Calculated properties

compound, space group, functional, result
Y3Cu3SeS5, "P31m, No. 157", DFT-PBEsol, theoretical Eg (direct) 1.787 eV
BaSbAsO6, "P-31m, No. 162", GW (G0W0 from r2SCAN), theoretical band gap 5.37 eV